First-principles data

HSE06 run on wurtzite AlN (P63mc), Zn on Al's site, charge 0, spin 1/2, about C3v symmetry, nucleus: Al with 4 N at 1.85 to 1.91 Å, 3.76 Å from the atom with the most spin, mean of 6 alike finished: ²⁷Al quadrupolar coupling constant = -3.20 MHz, quadrupolar asymmetry parameter η_Q = 0.87, Voronoi atomic spin population ρ = -0.001 electrons